DFT results

Within r2SCAN+D4, tetradymite (Bi₂Te₂S) is found to have a crystallographic density D_x of 7.26 g cm⁻³ and an energy relative to competing phases of -11 meV atom⁻¹. Experimentally, it has a density of 7.4 g/cm³ (tetradymite, specific gravity of mineral).

TaNiSn [F-43m] was studied in r²SCAN, where its bulk modulus equals 166 GPa.

Within r2SCAN+rVV10, As2Se3 [R-3m] is found to have a bulk modulus of 40 GPa. In experiments on As2Se3 (amorphous), the bulk modulus is 14.37 GPa (298 K, adiabatic).

BeMnF₆ [C2] was studied in r²SCAN, where its F₂ release energy equals 3.03 eV per molecule and its first-step weight loss due to F₂ release equals 10.7 %.

Within r²SCAN, Mg₃MoN₄ [P-6m2] is found to have a calculated E_gap of 0.22 eV.

Within r²SCAN, the NbW₂CoB₃(041) surface [Cmcm] is found to have a surface energy σ of 3.57 J m⁻².

half-Heusler ScNiSb was studied in r²SCAN, where its shear modulus equals 74 GPa and its elastic modulus (E) equals 183 GPa.

Within AFQMC on cohesion (against r2SCAN), ilmenite-type ZnSnO3 [R-3] is found to have a cohesive energy correction ΔE_coh from AFQMC of 0.02 eV per atom.

VNiB [Pnma] was studied in r²SCAN, where its calculated E_gap equals 0.00 eV.

Pb₂Fe₂O₅ [Ima2] was studied in r2SCAN+U, where its formation energy equals -1.45 eV per atom.

Within r2SCAN+rVV10, Ca5P3 [C2/m] is found to have a volume per atom of 24.7 Å³ per atom.

Ti2NiB3 [P-3m1] was studied in r²SCAN, where its magnetic moment equals 0.00 μB/atom.

Within r²SCAN, CaGaSb₂ [Cm] is found to have a magnetic moment of 0.00 μB/atom.

Within r²SCAN, Be₂Al₆O₁₁ [P-1] is found to have a volume per atom of 8.3 Å³ per atom.

FeCoAg₂ [P4/nmm] was studied in r²SCAN, where its crystallographic density D_x equals 9.59 g cm⁻³, its energy relative to competing phases equals 38 meV atom⁻¹, its cohesive energy (E_coh) equals 3.85 eV per atom and its Fermi-level density of states equals 0.32 per eV per atom.

Within r²SCAN, Ti₇Mo₃Te₁₆ [Cm] is found to have a maximum local magnetic moment of 0.90 μB and a Fermi-level spin polarization magnitude of 0.00 %.